Computed values

formula  system  method  remark  result
stepped Rh(211) with one Rh atom at a depth of 4.5 Å replaced by Ir  -  RPBE on rescaled rev-vdW-DF2 geometries  the same calculation in rev-vdW-DF2 missed its lab check on pure metals  substitution energy of Ir for Rh relative to bulk Ir and bulk Rh -0.07 eV
Pd in place of one Si atom 2.7 Å below the Si-terminated IrSi(011) surface  axes b < a < c  rev-vdW-DF2  this method missed its lab check on pure metals  substitution energy of Pd for Si relative to bulk Pd and bulk Si 3.16 eV
Sb on Ir's site in amorphous Ir45Ta55  mean over sites  RPBE on r²SCAN geometries  not checked against measurements; a learned potential made the glass; only 2 sites gave a value  E_sub (vs. bulk Sb and bulk Ir) 1.71 eV
Ta substituting for one Si atom in the outermost layer of the Mo/Si-terminated tetragonal MoSi2(110) surface  -  RPBE on rescaled rev-vdW-DF2 geometries  the same calculation in rev-vdW-DF2 missed its lab check on pure metals  substitution energy of Ta for Si relative to bulk Ta and bulk Si 0.44 eV; segregation energy E_seg with respect to the same type of site at a depth of 4.5 Å (negative if this site is favoured) -1.70 eV
one Zn_Si substitutional defect at 5.4 Å depth under the C49-TiSi2(021) surface with Si termination  axes a < c < b  r²SCAN+rVV10 on rescaled rev-vdW-DF2 geometries  the same calculation in rev-vdW-DF2 missed its lab check on pure metals; the real surface would probably be partly covered by its own adatoms  substitution energy of Zn for Si relative to bulk Zn and bulk Si 0.52 eV
Nb substituting for one Al atom at a depth of 2.9 Å in Al-terminated NiAl(100)  -  BEEF-vdW on rescaled rev-vdW-DF2 geometries  the same calculation in rev-vdW-DF2 missed its lab check on pure metals; the clean slab may be magnetic  substitution energy of Nb for Al relative to bulk Nb and bulk Al 1.47 eV
Ni(111) (FM state) with Sb on one Ni site 4.0 Å deep  -  RPBE on rescaled rev-vdW-DF2 geometries  the same calculation in rev-vdW-DF2 missed its lab check on pure metals  substitution energy of Sb for Ni (Sb referenced to gas-phase SbH3 minus 3/2 H2, Ni to ferromagnetic bulk Ni) -0.98 eV
Si/Ti-terminated TiSi(210) with one Ti atom 3.1 Å below the surface replaced by I  axes b < c < a, I relaxes off the site  rev-vdW-DF2  this method missed its lab check on pure metals; metastable, as a structure with a displaced host atom lies lower  E_sub (I from HI(g) − ½H2(g), Ti to Ti(s)) 4.97 eV; segregation energy E_seg with respect to the same type of site at a depth of 5.1 Å (negative if this site is favoured) -1.15 eV
Rh_Si in Mo3Si(110) (Si-terminated, top-plane site)  -  r²SCAN+rVV10 on rescaled rev-vdW-DF2 geometries  the same calculation in rev-vdW-DF2 missed its lab check on pure metals  substitution energy of Rh for Si relative to bulk Rh and bulk Si 1.85 eV; segregation energy E_seg with respect to the same type of site at a depth of 3.2 Å (negative if this site is favoured) 0.49 eV
iridium replacing one ruthenium atom in the topmost atomic plane of the aluminum/ruthenium-terminated (110) surface of RuAl  -  r²SCAN+rVV10 on rescaled rev-vdW-DF2 geometries  the same calculation in rev-vdW-DF2 missed its lab check on pure metals; the slab may have a lower magnetic state  substitution energy of Ir for Ru relative to bulk Ir and bulk Ru -0.91 eV; segregation energy E_seg with respect to the same type of site at a depth of 4.2 Å (negative if this site is favoured) 0.06 eV
V on Zr's site in amorphous Cu50Zr50  mean over sites  PBEsol on r²SCAN geometries  not checked against measurements; a learned potential made the glass; only 1 site gave a value  E_sub (vs. bulk V and bulk Zr) 0.97 eV
Pd substituting for one Ti atom at a depth of 4.5 Å in Ti(0001)  -  RPBE on rescaled rev-vdW-DF2 geometries  the same calculation in rev-vdW-DF2 missed its lab check on pure metals; magnetic, but relaxed without spin  substitution energy of Pd for Ti relative to bulk Pd and bulk Ti -0.91 eV
Sn substituting for one Si atom at a depth of 5.6 Å in Si-terminated ZrSi2(021)  axes c < a < b  BEEF-vdW on rescaled rev-vdW-DF2 geometries  the same calculation in rev-vdW-DF2 missed its lab check on pure metals  energy to substitute tin for silicon, with solid α-tin and solid silicon as reservoirs 1.48 eV
substitutional Bi on the Ti site in amorphous Ti42Si8N50  mean over sites  PBEsol on r²SCAN geometries  not checked against measurements; a learned potential made the glass  E_sub (vs. bulk Bi and bulk Ti) 4.88 eV
S in place of one Co atom 3.8 Å below the Co/Si-terminated CoSi2(110) surface  -  RPBE on rescaled rev-vdW-DF2 geometries  the same calculation in rev-vdW-DF2 missed its lab check on pure metals  E_f(S_Co) referenced to H2S(g) − H2(g) and to FM bulk Co 2.44 eV
Nb in place of one Cu atom 3.7 Å below the Cu(110) surface  -  r²SCAN+rVV10 on rescaled rev-vdW-DF2 geometries  the same calculation in rev-vdW-DF2 missed its lab check on pure metals  substitution energy of Nb for Cu relative to bulk Nb and bulk Cu 1.32 eV
substitutional Re on the Ni site in amorphous Ni50Zr50  mean over sites  PBEsol on r²SCAN geometries  not checked against measurements; a learned potential made the glass; only 2 sites gave a value  E_sub (vs. bulk Re and bulk Ni) 0.86 eV
H in place of one Ru atom 0.3 Å below the Ru(10-11) surface  H sits at the side of the vacancy, whose formation is included  RPBE on rescaled rev-vdW-DF2 geometries  the same calculation in rev-vdW-DF2 missed its lab check on pure metals; metastable, as the impurity lies lower away from the site  substitutional energy of H in place of Ru (H from ½ H2 gas, Ru to bulk Ru) 0.85 eV; segregation energy E_seg with respect to the same type of site at a depth of 4.4 Å (negative if this site is favoured) -1.64 eV
single H-for-Co substitution 4.3 Å under the mixed Co–Si termination of CoSi(100)  H sits at the side of the vacancy, whose formation is included  r²SCAN+rVV10 on rescaled rev-vdW-DF2 geometries  the same calculation in rev-vdW-DF2 missed its lab check on pure metals; the slab may have a lower magnetic state; the clean slab may be magnetic  energy to substitute H for Co, with H from ½ H2(g) and Co returned to ferromagnetic Co(s) 1.75 eV
Si/Ti-terminated Ti5Si3(0001) with one Ti atom 3.8 Å below the surface replaced by Zn  -  r²SCAN+rVV10 on rescaled rev-vdW-DF2 geometries  the same calculation in rev-vdW-DF2 missed its lab check on pure metals; the slab may have a lower magnetic state  substitution energy of Zn for Ti relative to bulk Zn and bulk Ti 1.66 eV
tetragonal WSi2(112) slab with one atom of its terminating Si plane replaced by Zr  -  rev-vdW-DF2  this method missed its lab check on pure metals  substitution energy of Zr for Si relative to bulk Zr and bulk Si -0.32 eV; segregation energy E_seg with respect to the same type of site at a depth of 4.4 Å (negative if this site is favoured) -1.63 eV
Si in place of one N atom 4.3 Å below the TiN(100) surface  -  r²SCAN+rVV10 on rescaled rev-vdW-DF2 geometries  the same calculation in rev-vdW-DF2 missed its lab check on pure metals; run without spin, though it may be magnetic  energy to substitute Si for N, with Si from Si(s) and N released as gaseous NH3 minus 3/2 H2 6.33 eV
substitutional Hf on the Nb site in amorphous NbN  mean over sites  DFT (r2SCAN)  not checked against measurements; a learned potential made the glass  E_sub (vs. bulk Hf and bulk Nb) -1.09 eV
Zn substituting for one Sc atom at a depth of 2.6 Å in Sc-terminated ScSi(010)  axes c < a < b  r²SCAN+rVV10 on rescaled rev-vdW-DF2 geometries  the same calculation in rev-vdW-DF2 missed its lab check on pure metals  substitution energy of Zn for Sc relative to bulk Zn and bulk Sc 2.91 eV; segregation energy E_seg with respect to the same type of site at a depth of 4.8 Å (negative if this site is favoured) 0.00 eV
substitutional Re on the Ti site in amorphous Ti38B25N37  mean over sites  RPBE on r²SCAN geometries  not checked against measurements; a learned potential made the glass  E_sub (vs. bulk Re and bulk Ti) 2.80 eV
Sc_Si in NbSi2(10-12) (Si-terminated, top-plane site)  -  r²SCAN+rVV10 on rescaled rev-vdW-DF2 geometries  the same calculation in rev-vdW-DF2 missed its lab check on pure metals  substitution energy of Sc for Si relative to bulk Sc and bulk Si 0.56 eV; segregation energy E_seg with respect to the same type of site at a depth of 4.1 Å (negative if this site is favoured) -0.75 eV
substitutional Ir at the Ta site 1.3 Å below the Al-terminated Al3Ta(110) surface  -  r²SCAN+rVV10 on rescaled rev-vdW-DF2 geometries  the same calculation in rev-vdW-DF2 missed its lab check on pure metals  substitution energy of Ir for Ta relative to bulk Ir and bulk Ta 0.02 eV; segregation energy E_seg with respect to the same type of site at a depth of 4.0 Å (negative if this site is favoured) 0.06 eV
θ-CuAl2(001) slab with one Sc atom substituted at the Cu site 3.5 Å below its Al-terminated surface  Sc relaxes off the site  BEEF-vdW on rescaled rev-vdW-DF2 geometries  the same calculation in rev-vdW-DF2 missed its lab check on pure metals; in this small cell a structure with slid planes lies lower  substitution energy of Sc for Cu relative to bulk Sc and bulk Cu 1.14 eV
Pd in place of one Si atom 4.2 Å below the Si-terminated MnP-type RhSi(011) surface  axes b < a < c  r²SCAN+rVV10 on rescaled rev-vdW-DF2 geometries  the same calculation in rev-vdW-DF2 missed its lab check on pure metals  substitution energy of Pd for Si relative to bulk Pd and bulk Si 3.22 eV
Sc in place of one Pd atom 2.3 Å below the Pd(111) surface  -  BEEF-vdW on rescaled rev-vdW-DF2 geometries  the same calculation in rev-vdW-DF2 missed its lab check on pure metals  substitution energy of Sc for Pd relative to bulk Sc and bulk Pd -4.01 eV; segregation energy E_seg with respect to the same type of site at a depth of 4.5 Å (negative if this site is favoured) -0.26 eV
zirconium replacing one tantalum atom 0.9 Å below the nitrogen-terminated (10-11) face of ε-phase TaN  -  rev-vdW-DF2  this method missed its lab check on pure metals  substitution energy of Zr for Ta relative to bulk Zr and bulk Ta -1.06 eV; segregation energy E_seg with respect to the same type of site at a depth of 3.3 Å (negative if this site is favoured) -0.46 eV
one hydrogen atom incorporated at the ruthenium lattice site 0.2 Å below the ruthenium/silicon-terminated (110) surface of RuSi with the CsCl-type structure  H sits at the side of the vacancy, whose formation is included  RPBE on rescaled rev-vdW-DF2 geometries  the same calculation in rev-vdW-DF2 missed its lab check on pure metals  substitutional energy of H in place of Ru (H from ½ H2 gas, Ru to bulk Ru) 1.34 eV; segregation energy E_seg with respect to the same type of site at a depth of 4.2 Å (negative if this site is favoured) -1.51 eV